Calculated properties

With DFT (r2SCAN), we obtain for diffusion of the As interstitial or interstitialcy along the Σ7 (321)[-111] symmetric tilt grain boundary in diamond-cubic Si (q = 0 e) (remark: not checked against measurements) an energy of the segregated defect minus that of the same defect in bulk Si of -3.52 eV.